Calculated properties

the reaction CH3* → CH2* + H* on Si-terminated CoSi2(111) precovered with 5.4 CH3 per nm², 1.12 nm² cell by harmonic transition-state theory on optB88-vdW//rev-vdW-DF2 (remark: the same calculation in rev-vdW-DF2 missed its lab check on clean surfaces' barriers; the surface itself rearranges; the layer rearranges into a lower form than its reference; counts from the reactant's rearranged layer) → log10(kf/s⁻¹) at 200 °C 2.5, log10(kf/s⁻¹) at 300 °C 4.3, log10(kf/s⁻¹) at 400 °C 5.6
reaction C2H2* → 2 CH* on Si-terminated ZrSi2(021) (axes c < a < b) by harmonic transition-state theory on r²SCAN+rVV10//rev-vdW-DF2 (remark: the same calculation in rev-vdW-DF2 missed its lab check on barriers) → log10(kf/s⁻¹) at 200 °C -0.3, log10(kf/s⁻¹) at 300 °C 2.1, log10(kf/s⁻¹) at 400 °C 3.8, log10 of the reverse rate coefficient in s⁻¹ per surface site at 300 °C, for unit coverages of the reacting species -5.0, log10 of the reactive sticking coefficient at 300 °C 0.0
reaction Ru(chd)(CO)3* + O* → Ru(CO)3* + cyclo[CH(O)CH2CH2CHCHCH]* on Ru(10-15), chd: 1,3-cyclohexadiene by harmonic transition-state theory on optB88-vdW//rev-vdW-DF2 (remark: the same calculation in rev-vdW-DF2 missed its lab check on barriers; the barrier may be far too high, as the path may not begin at the reactant's lowest pose; only an estimate, as no saddle converged) → lg(kf/s⁻¹) at 200 °C, site-normalised, unit coverages -15.4, lg(kf/s⁻¹) at 300 °C, site-normalised, unit coverages -10.1, lg(kf/s⁻¹) at 400 °C, site-normalised, unit coverages -6.4
dissociation of adsorbed CH3CH2I into adsorbed CH3CHI and H on F-precovered Mo(110) (10.7 F atoms per nm²), 1.12 nm² cell by harmonic transition-state theory on rev-vdW-DF2 (remark: this method missed its lab check on clean surfaces' barriers; the layer has a lower arrangement that the search missed; the layer rearranges into a higher form than its reference, and a lower one may exist) → log10(kf/s⁻¹) at 200 °C 0.5, log10(kf/s⁻¹) at 300 °C 2.5, log10(kf/s⁻¹) at 400 °C 3.9
the reaction Al(CH3CH(CH2)CH3)3* → Al(CH3CH(CH2)CH3)2* + CH3CH(CH2)CH3* on Al-terminated RuAl(100) precovered with 6.2 CO per nm², 1.61 nm² cell by harmonic transition-state theory on optB88-vdW//rev-vdW-DF2 (remark: the same calculation in rev-vdW-DF2 missed its lab check on clean surfaces' barriers; the layer rearranges into a higher form than its reference, and a lower one may exist; an adsorbed state may be short-lived; the barrier may be far too high, as the path may not begin at the reactant's lowest pose; only an estimate, as no saddle converged; may be too fast, as any rise to the separated fragments isn't counted) → log10(kf/s⁻¹) at 200 °C -1.4, log10(kf/s⁻¹) at 300 °C 1.1, log10(kf/s⁻¹) at 400 °C 2.9
reaction Ir(EtCp)(CO)2* + H* → Ir(CO)2* + EtCpH* on Ir(111), EtCpH: 1-ethylcyclopentadiene by harmonic transition-state theory on r²SCAN+rVV10//rev-vdW-DF2 (remark: the same calculation in rev-vdW-DF2 missed its lab check on barriers; an adsorbate's ring lies on the surface, and has nearly left its metal; the saddle is only one stage's, and another may be higher; DFT didn't follow the whole path) → lg(kf/s⁻¹) at 200 °C, site-normalised, unit coverages -4.4, lg(kf/s⁻¹) at 300 °C, site-normalised, unit coverages -1.5, lg(kf/s⁻¹) at 400 °C, site-normalised, unit coverages 0.5
O atom transfer from adsorbed CH3N(CH3)CH2C(CH3)O to the Al-terminated NiAl(100) surface, leaving CH3CCH2N(CH3)CH3* by harmonic transition-state theory on r²SCAN+rVV10//rev-vdW-DF2 (remark: the same calculation in rev-vdW-DF2 missed its lab check on barriers) → log10(kf/s⁻¹) at 200 °C 5.1, log10(kf/s⁻¹) at 300 °C 6.5, log10(kf/s⁻¹) at 400 °C 7.6, log10 of the reverse rate coefficient in s⁻¹ per surface site at 300 °C, for unit coverages of the reacting species -3.2, log10 of the reactive sticking coefficient at 300 °C 0.0
dissociation of adsorbed SiBrI3 into adsorbed SiI3 and adsorbed Br on the Si-terminated (021) surface of C49-TiSi2 (indexed with a < c < b) by harmonic transition-state theory on rev-vdW-DF2 (remark: this method missed its lab check on barriers; a lower path, on which other bonds change too, may exist; further bonds break past the saddle) → log10(kf/s⁻¹) at 200 °C 8.1, log10(kf/s⁻¹) at 300 °C 9.0, log10(kf/s⁻¹) at 400 °C 9.5, log10 of the reactive sticking coefficient at 300 °C -3.6
reaction H2* → 2 H* on Ni/Si-terminated NiSi(010) (axes b < a < c) by harmonic transition-state theory on optB88-vdW//rev-vdW-DF2 (remark: the same calculation in rev-vdW-DF2 missed its lab check on barriers) → log10(kf/s⁻¹) at 200 °C 9.4, log10(kf/s⁻¹) at 300 °C 10.0, log10(kf/s⁻¹) at 400 °C 10.4, log10 of the reverse rate coefficient in s⁻¹ per surface site at 300 °C, for unit coverages of the reacting species 3.0, log10 of the reactive sticking coefficient at 300 °C -4.6
reaction AlH2(N(CH3)2)* → AlH(N(CH3)2)* + H* on Al-terminated D023-ZrAl3(110) by harmonic transition-state theory on r²SCAN+rVV10//rev-vdW-DF2 (remark: the same calculation in rev-vdW-DF2 missed its lab check on barriers) → log10(kf/s⁻¹) at 200 °C 10.4, log10(kf/s⁻¹) at 300 °C 10.9, log10(kf/s⁻¹) at 400 °C 11.3, log10 of the reverse rate coefficient in s⁻¹ per surface site at 300 °C, for unit coverages of the reacting species 11.8, log10 of the reactive sticking coefficient at 300 °C 0.0
Al(CH3)I(ads) → AlI(ads) + CH3(ads) on η2-phase CuAl(001), Al/Cu-terminated, Miller indices referred to axes b < c < a by harmonic transition-state theory on r²SCAN+rVV10//rev-vdW-DF2 (remark: the same calculation in rev-vdW-DF2 missed its lab check on barriers) → log10(kf/s⁻¹) at 200 °C 3.7, log10(kf/s⁻¹) at 300 °C 5.2, log10(kf/s⁻¹) at 400 °C 6.2, log10 of the reverse rate coefficient in s⁻¹ per surface site at 300 °C, for unit coverages of the reacting species 5.6
the reaction Al(N(CH3)2)2(acac)* → Al(N(CH3)2)(acac)* + N(CH3)2* on Al/Cu-terminated θ-CuAl2(101), acac: acetylacetonate by harmonic transition-state theory on rev-vdW-DF2 (remark: this method missed its lab check on barriers) → log10(kf/s⁻¹) at 200 °C 11.3, log10(kf/s⁻¹) at 300 °C 11.6, log10(kf/s⁻¹) at 400 °C 11.8, log10 of the reverse rate coefficient in s⁻¹ per surface site at 300 °C, for unit coverages of the reacting species 8.9, log10 of the reactive sticking coefficient at 300 °C 0.0
bond scission of adsorbed H2O that gives OH* and H* on rhodium (100) by harmonic transition-state theory on r²SCAN+rVV10//rev-vdW-DF2 (remark: the same calculation in rev-vdW-DF2 missed its lab check on barriers) → log10(kf/s⁻¹) at 200 °C 7.4, log10(kf/s⁻¹) at 300 °C 8.2, log10(kf/s⁻¹) at 400 °C 8.7, log10 of the reverse rate coefficient in s⁻¹ per surface site at 300 °C, for unit coverages of the reacting species 4.7, log10 of the reactive sticking coefficient at 300 °C -1.2
SiH4* → SiH3* + H* over Ni-terminated δ-Ni2Si(100) (axes b < a < c) in the presence of 5.7 Cl per nm², 1.05 nm² cell by harmonic transition-state theory on rev-vdW-DF2 (remark: this method missed its lab check on clean surfaces' barriers) → log10(kf/s⁻¹) at 200 °C 9.4, log10(kf/s⁻¹) at 300 °C 10.1, log10(kf/s⁻¹) at 400 °C 10.5, log10 of the reverse rate coefficient in s⁻¹ per surface site at 300 °C, for unit coverages of the reacting species 8.4, log10(sr) at 300 °C, with sr the reactive sticking coefficient without blocking by the layer 0.0
elementary step Si3H8* → SiH3SiH2SiH2* + H* on the Si termination of Mo3Si(110) at 8.9 nm⁻² Cl precoverage, 1.35 nm² cell by harmonic transition-state theory on r²SCAN+rVV10//rev-vdW-DF2 (remark: the same calculation in rev-vdW-DF2 missed its lab check on clean surfaces' barriers; the barrier may be too high, as the path starts above the reactants' lowest state; the saddle has no imaginary mode on a rigid slab; the layer rearranges into a higher form than its reference, and a lower one may exist; the barrier may be too low, as DFT didn't follow the whole path) → log10(kf/s⁻¹) at 200 °C -6.6, log10(kf/s⁻¹) at 300 °C -3.6, log10(kf/s⁻¹) at 400 °C -1.5, log10(sr) at 300 °C, with sr the reactive sticking coefficient without blocking by the layer -16.3
SiH3Cl* → SiH2Cl* + H* step on Si-terminated t-MoSi2(112) at a N(CH3)2 precoverage of 4.0 nm⁻², 1.24 nm² cell by harmonic transition-state theory on r²SCAN+rVV10//rev-vdW-DF2 (remark: the same calculation in rev-vdW-DF2 missed its lab check on clean surfaces' barriers) → log10(kf/s⁻¹) at 200 °C 4.4, log10(kf/s⁻¹) at 300 °C 5.6, log10(kf/s⁻¹) at 400 °C 6.4, log10 of the reverse rate coefficient in s⁻¹ per surface site at 300 °C, for unit coverages of the reacting species 2.0, log10(sr) at 300 °C, with sr the reactive sticking coefficient without blocking by the layer -7.1
reaction SiI* + H* → HI* + Si* on Si-terminated TaSi2(10-12) precovered with 7.9 Si per nm², 1.53 nm² cell by harmonic transition-state theory on r²SCAN+rVV10//rev-vdW-DF2 (remark: the same calculation in rev-vdW-DF2 missed its lab check on clean surfaces' barriers; the surface itself rearranges) → lg(kf/s⁻¹) at 200 °C, site-normalised, unit coverages -0.1, lg(kf/s⁻¹) at 300 °C, site-normalised, unit coverages 2.4, lg(kf/s⁻¹) at 400 °C, site-normalised, unit coverages 4.1
dissociation of adsorbed RuCl4 into RuCl3* and Cl* on the Ru/Si-terminated (110) surface of CsCl-type RuSi at an I precoverage of 4.1 nm⁻², 0.97 nm² cell by harmonic transition-state theory on rev-vdW-DF2 (remark: this method missed its lab check on clean surfaces' barriers; the layer rearranges into a higher form than its reference, and a lower one may exist; an adsorbed state may be short-lived; the saddle has no imaginary mode on a rigid slab; may be too fast, as any rise to the separated fragments isn't counted) → log10(kf/s⁻¹) at 200 °C 6.5, log10(kf/s⁻¹) at 300 °C 7.6, log10(kf/s⁻¹) at 400 °C 8.3